When Cp2MoH2_ads → CpMoH2_ads + Cp_ads on Mo(110) precovered with 6.8 nm⁻² of O (1.75 nm² of surface per periodic cell) is calculated with r²SCAN+rVV10//rev-vdW-DF2 (remark: the same calculation in rev-vdW-DF2 missed its lab check on clean surfaces' barriers), the ETS relative to the gas-phase reactant is -4.05 eV. We ran rev-vdW-DF2 on the reaction Si2H6* → SiH3SiH2* + H* on Rh(211) precovered with 1.7 hfac per nm² (1.78 nm² cell, hfac: hexafluoroacetylacetonate) (remark: this method missed its lab check on clean surfaces' barriers; the layer has a lower arrangement that the search missed; the search may have missed a lower arrangement of the layer; the saddle is mainly another motion than the bond's breaking) and found that its ETS relative to the gas-phase reactant is -0.21 eV.